compound, symmetry, case, method, remark, result
ZrPt7, I4/mmm, -, EAM (force field), without LO-TO splitting, maximum zone-center phonon frequency (no LO-TO splitting) 189 cm^-1
zinc germanium nitride, R3m, -, PET-OMAD-S (machine-learned potential), -, formation energy per atom -0.16 eV per atom
Ba2O6PbTa, P4/mmm, -, MACE-MPA-0 (machine-learned potential), -, VRH shear modulus G 55.68 GPa; Hill Young's modulus EH 143.6 GPa; elastic tensor component C11 227.9 GPa; elastic tensor component C12 64.61 GPa; elastic tensor component C13 63.34 GPa; elastic tensor component C33 187.8 GPa
Co7W, Fm-3m, (001) in-plane biaxial strain of +1%, PBEsol, -, strain energy 1.616 meV per atom; average in-plane stress (tensile positive) 2.577 GPa